DFT results

Compound	Case	Theory	Bader charge of the reacting Ru atom at the transition state [e]	Bader charge of the reacting Mo atom at the transition state [e]	Bader charge of the reacting N atom at the transition state [e]
clean Ru(0001) surface	reaction Mo(MeCp)(CO)2(NO) → Mo(MeCp)(CO)2* + NO* (Mo(MeCp)(CO)2(NO) = dicarbonyl(methylcyclopentadienyl)(nitrosyl)molybdenum), 1.01 nm² cell	r2SCAN+rVV10	0.23	1.35	-0.42